First-principles data

Crystal; Symmetry; Case; Functional; Remark; Result
pristine (110) facet of GaP; -; "reaction H2O(g) → OH* + H* (dissociative adsorption; OH goes to the Ga atom and H to the P atom) at two bonded surface atoms (bare Ga and bare P), calculated in a cell of 1.25 square nanometers"; r2SCAN+rVV10; this method missed its lab check on barriers; "activation barrier (from the adsorbed state) 1.52 eV; transition-state energy (relative to the separated reactants) 0.42 eV; reverse barrier 1.23 eV"
Zn interstitial in a-Ga2O3; -; q = +2, mean over supercells; DFT (r2SCAN); "not checked against measurements; a learned potential made the glass"; barrier to migrate 10 Å from its lowest site 2.68 eV
AlAs (F-43m) with Se replacing 3.12% of the As atoms (6.8×10²⁰ cm⁻³); -; neutral dopants on a regular lattice, r2SCAN cell of the dopant-free crystal, SOC off; DFT (r2SCAN); not checked against measurements; "band velocity relative to the undoped band's (corrected for the array's band folding, at the Fermi surface) 0.99; spectral weight kept by the unfolded band (at the Fermi surface) 93 %; share of the band on Se (at the Fermi surface) 3.4 %; share of the band on the replaced atom before doping (at the Fermi surface) 1.3 %"
bare Ni(111); -; ordered monolayer of the phosphonic acid C11H25O4P (R-PO(OH)2 → RPO3H* + ½ H2, R = 11-hydroxyundecyl), 4.81 molecules per nm², 1 per cell; rev-vdW-DF2; this kind of calculation missed its lab check; monolayer thickness (from the uncoated surface's top atom to the molecules', not counting H) 17.2 Å
reaction 19 HfSi(s) + HfCp2Cl2(g) → 19/2 HfSi2(s) + 10 HfC(s) + 1/2 HfCl4(g) + 5 H2(g); -; -; optB88-vdW//rev-vdW-DF2; this method missed its lab check, putting depositions too far uphill; "electronic reaction energy -6.10 eV; reaction free energy with each gas at 1 bar (200 °C) -10.06 eV; reaction free energy with each gas at 1 bar (300 °C) -10.57 eV; reaction free energy with each gas at 1 bar (400 °C) -11.12 eV"
titanium disilicide (TiSi2); Cmcm; diffusion of interstitial Cl, via a kick-out step in which Cl replaces a lattice Si atom; RPBE on rescaled r2SCAN geometries; "not checked against measurements; one hop wasn't confirmed by a DFT saddle, so a barrier may be higher; reaching this path from the most stable site may cost more"; "migration barrier for diffusion within the (010) plane (without zero-point energy) 0.83 eV; migration barrier for diffusion within the (010) plane (with zero-point energy from r2SCAN) 0.79 eV"
near-interface Ge vacancy in SiO2/Si0.75Ge0.25(110) (Si0.75Ge0.25 pseudomorphic to Si); -; 2.8 Å into the Si0.75Ge0.25 from interface 1, at a site bonded to 4 Si, Fermi level at the VBM of Si0.75Ge0.25, against Ge; HISS; "one site in one model; a nearby site is lower; a lower state of another sort isn't counted; not checked against measurements"; "formation energy (charge +1) 4.73 eV; formation energy (charge -2) 6.41 eV"
O interstitial near the amorphous HfO2/amorphous In2O3 interface; -; a-In2O3 side, 1.4 Å from interface 1, nearest neighbors 2 In and 1 O (q = +2), 4 In (q = -2); TASK; "one site in one model; a metastable level in HSE06; the glass itself may hold the carrier; includes a wider rearrangement of the stack; the defect moves or rebonds away from this site; not converged with the cell's size; its depth differs with its charge; the same calculation in HSE06 missed its lab check"; transition level above valence band of amorphous In2O3 (+2/+1) 0.10 eV
slab model of the tetragonal ZrO2 (101) surface (P42/nmc, free-standing, 6 cation layers); -; Miller indices referred to the 3.6 × 3.6 × 5.2 Å cell, unpassivated, 1 Sn_Zr per 45 Å² surface cell, dopants in the outermost cation layer; PBEsol on r2SCAN+rVV10 geometries; the same calculation in r2SCAN+rVV10 missed its lab check; segregation energy from the film's middle (negative if favorable) -0.146 eV per Sn
clean Si(001)-2×1; -; "band of the scissor of GeH2 bonded to C and Si (mixed with the rock of CH3 bonded to Ge; one mode per cell) at the reacting site after the step GeH3CH3(g) → GeH2CH3* + H* (at the two atoms of one dimer (bare Si and bare Si)), 2.4 nm² cell"; DFT (PBEsol); the product may have lower forms; harmonic wavenumber 833 cm-1
amorphous indium zinc oxide with an atomic In:Zn ratio of 1:5; -; O atom (neighbours Zn at 1.88 Å (which has 3 O), Zn at 2.03 Å (4 O), Zn at 2.03 Å (5 O), In at 2.15 Å (6 O)), quenched structure 6, no defects, broadening of 1 eV, energy axis shifted so the ZnO peak matches experiment; LAK with a full core hole on r2SCAN geometries; "not checked against measurements; a learned potential made the glass"; "peak cross-section of the O K-edge absorption (1st of 3 peaks) 0.80 Mb; peak cross-section of the O K-edge absorption (2nd of 3 peaks) 0.78 Mb; peak cross-section of the O K-edge absorption (3rd of 3 peaks) 0.53 Mb"
β-Si3N4(0001) with NH2 and NH coverages of 6.0 and 6.0 nm⁻²; -; band of the symmetric N-H stretch of NH2 bonded to Si (one mode per cell) at the reacting site after the step Ru(chd)(CO)3 → Ru(chd)(CO)2* + CO (chd = 1,3-cyclohexadiene), cell covering 1.5 square nanometres; DFT (PBEsol); the product may have lower forms; mean length of the stretching bonds 1.024 Å
outward diffusion of C at the Ni/Si-terminated NiSi(010) surface; -; axes b < a < c, 1.7 C atoms/nm², from its most stable site up to 2.15 Å deep to that on the surface; r2SCAN+rVV10 on rescaled rev-vdW-DF2 geometries; "not checked against measurements; a host atom moved far off its site; the saddle leads to a state with a displaced host atom"; overall barrier (without zero-point energy) 0.76 eV
HCHO adsorbed on Ru(0001) precovered with 2.5 acac per nm²; -; 1.59 nm² cell, acac: acetylacetonate; rev-vdW-DF2; -; "shortest bond from adsorbate C to surface Ru 2.13 Å; shortest bond from adsorbate O to surface Ru 2.15 Å; longest C-H bond length within the adsorbate 1.11 Å; C-O bond length within the adsorbate 1.41 Å"
InAlP2; P-4m2; H on P's site; DD-RSH-CAM; -; "transition level above valence band (+2/0) 0.82 eV; transition level below conduction band (+2/0) 1.56 eV; transition level above valence band (0/-1) 1.77 eV; transition level below conduction band (0/-1) 0.61 eV"
the reaction Ru(chd)(CO)3* → Ru(CO)3* + chd* on Al-terminated RuAl(100) precovered with 1.9 CH3CH(CH2)CH3 per nm²; -; 1.61 nm² cell, chd: 1,3-cyclohexadiene; harmonic transition-state theory on rev-vdW-DF2; "this method missed its lab check on clean surfaces' barriers; a lower path may have been missed; any barrier to entering the layer is left out; DFT didn't follow the whole path; may be too fast, as any rise to the separated fragments isn't counted"; log10 of the reaction probability per collision from the gas (300 °C, if the layer doesn't block it) -0.1
β-gallium oxide; -; Nb incorporated on the Ga sublattice, charge +1, spin 1/2, on the Ga site with 6 O at a mean 2.00 Å, about Cs symmetry, nucleus: Ga with 4 O at 1.82 to 1.90 Å, 3.38 Å from the atom with the most spin; hybrid DFT (HSE06); -; "quadrupole coupling eQVzz/h of ⁶⁹Ga 21.3 MHz; field-gradient asymmetry η 0.09; net spin on the atom (in its Voronoi cell) 0.001 electrons"
tantalum (Ta); P42/mnm; diffusion of interstitial B, highest saddle point along the three-dimensional migration path, B with 5 Ta in its first coordination shell; DFT (r2SCAN); rough, from a coarse k-mesh; relaxation volume 9.5 Å³
zinc oxide (ZnO); -; Sn incorporated on the Zn sublattice adjacent to Mg incorporated on the Zn sublattice, charge +1, spin 1/2, about Cs symmetry, nucleus: O with 1 Mg at 1.96 Å and 3 Zn at 1.97 to 2.02 Å, 3.18 Å from the atom with the most spin; DD-PBE0 on HSE06 geometries; probably depends on the cell's size; "isotropic ¹⁷O hyperfine coupling a -24.2 MHz; axial ¹⁷O hyperfine coupling b (A∥ = a + 2b) -1.23 MHz; quadrupole coupling eQVzz/h of ¹⁷O 1.97 MHz; net spin on the atom (in its Voronoi cell) 0.013 electrons"
Al4Sb3As; P-43m; Si incorporated on the As sublattice, chemically ordered alloy; DD-RSH-CAM; this method missed its lab check; "highest stable charge 0.00 e; lowest stable charge -1 e"
Ir(111) covered by a quarter monolayer of fcc-hollow O in a (2×2) structure; -; "band of the bend of CH bonded to two C and Pt (mixed with the C-C stretch of CH bonded to two C and Pt; the 3rd highest in wavenumber of 6 such; one mode per cell) at the reacting site after the step Pt(MeCp)Me3 → C9H15Pt* + H* (Pt(MeCp)Me3 dissociates at a C-H bond of the ring's methyl), cell covering 1.0 square nanometres"; r2SCAN+rVV10; "such values missed their lab check in r2SCAN+rVV10; the product may have lower forms"; harmonic wavenumber 1098 cm-1
HZO (HfZrO4); Pc; Co incorporated on the Hf sublattice, polar orthorhombic phase, Hf and Zr in alternate (001) planes, charge -3, spin 1, about C1 symmetry, nucleus: Zr with 7 O at 1.97 to 2.29 Å, 3.15 Å from the atom with the most spin; r2SCAN on HSE06 geometries; not checked against measurements; quadrupole coupling eQVzz/h of ⁹¹Zr -39.4 MHz
bixbyite indium oxide; Ia-3; interstitial H atom adjacent to C incorporated on the O sublattice, charge 0, spin 1/2, about C1 symmetry, nucleus: In with 5 O at 2.12 to 2.22 Å, 1 H at 2.21 Å and 1 C at 2.48 Å, 2.48 Å from the atom with the most spin; hybrid DFT (HSE06); "this charge is never the stable one; the isotropic part lacks core polarization"; "isotropic ¹¹⁵In hyperfine coupling a 34.1 MHz; axial ¹¹⁵In hyperfine coupling b (A∥ = a + 2b) 23.4 MHz"
baddeleyite-type hafnium oxide; -; Lu incorporated on the Hf sublattice adjacent to La incorporated on the Hf sublattice, charge -1, spin 1/2, about C1 symmetry, nucleus: Hf with 7 O at 2.04 to 2.22 Å, 3.03 Å from the atom with the most spin; r2SCAN on HSE06 geometries; this charge is never the stable one; net spin on the atom (in its Voronoi cell) -0.005 electrons
HfAu3; Pmmn; (111) top surface, current along [10-1], single crystal, fully diffuse surfaces, setting with a < b; r2SCAN + a Boltzmann size-effect model; "not checked against measurements; its bulk resistivity comes from a calculation that missed its lab check"; "thin-film resistivity at 295 K (5 nm thick) 48.7 μΩ cm; thin-film resistivity at 295 K (10 nm thick) 38.4 μΩ cm; thin-film resistivity at 295 K (20 nm thick) 33.1 μΩ cm"
gas-phase silylation MoCp2Cl2 + SiH4 → Mo(SiH3)CpCl2 + CpH; -; -; PBE0-D3(BJ)//ωB97X-D3(BJ); not checked against measurements; reaction enthalpy at 298 K 91.1 kJ/mol
amorphous In-Ga-Zn oxide (In:Ga:Zn = 1:2:1); -; "O atom (bonded to 2 In and 1 Ga; 2.96 Å from the defect) at an O vacancy with one H 3.9 Å away (charge -1; as H on metal; the missing O was bonded to 1 In, 2 Ga and 1 Zn; the metals nearest to the vacant site are Ga at 1.8 Å, In at 2.0 Å, In at 2.2 Å, Zn at 2.5 Å and In at 3.2 Å)"; HSE06 on r2SCAN geometries; "such values missed their lab check; a learned potential made the glass; the structure isn't a minimum in HSE06; metals trap two of the electrons, and in HSE06 such forms are almost never as stable as charge +1"; quadrupole coupling C_Q of ¹⁷O 3.82 MHz
SiGe (F-43m) with Zn replacing 3.12% of the Ge atoms (7.3×10²⁰ cm⁻³); -; ordered alloy phase, periodic dopants in the neutral charge state, undoped r2SCAN lattice vectors, spin-orbit effects omitted; HSE06 on r2SCAN geometries; this method missed its lab check; "calculated change in the band gap (undoped host with as many holes in jellium) -0.012 eV; optical effective mass (undoped host with as many holes in jellium) 0.345 m_e; unscreened plasma energy (undoped host with as many holes in jellium) 2.42 eV"
siloxane-terminated α-quartz SiO2(0001); -; "band of the antisymmetric C-H stretch of CH3 bonded to N (the higher in wavenumber of 2 such; one mode per cell) at the reacting site after the step SiMe3(NMe2) → SiMe3* + NMe2*, cell covering 1.4 square nanometres"; r2SCAN+rVV10; "not checked against measurements; the product may have lower forms"; infrared intensity (per cell, field normal to the surface) 0.8 km/mol
Si vacancy near the SiO2 interface on both polar faces of 4H-SiC (model 3); -; SiO2 on Si-face 4H-SiC(0001), interface 1, 3.2 Å deep in the 4H-SiC, site with 4 C neighbours; TASK; "one site in one model; the defect moves or rebonds away from this site; a broken-symmetry spin state; the same calculation in HSE06 missed its lab check"; "transition level above valence band of 4H-SiC (+1/0) 1.55 eV; transition level above valence band of 4H-SiC (0/-1) 0.71 eV"
intermediate in the insertion reaction RuCl2(CO)3 + SiF2 → Ru(SiClF2)Cl(CO)3 in the gas phase; -; singlet state, old and new bonds both present; r2SCAN-D4//ωB97X-D3(BJ); not checked against measurements; enthalpy at 298 K relative to the separated reactants -233.3 kJ/mol
amorphous indium gallium oxide with an atomic In:Ga ratio of 2:1; -; "In atom (bonded to 4 O and 1 H; to 5 O without the defect; 1.90 Å from the defect) at interstitial H (charge -1; as H on metal; nearest metals Ga at 1.7 Å, In at 1.9 Å, In at 2.9 Å, In at 3.2 Å and Ga at 3.6 Å)"; LAK on r2SCAN geometries; "such values missed their lab check, which had only other elements; a learned potential made the glass; usually not the lowest form at this charge"; quadrupole coupling C_Q of ¹¹⁵In 266 MHz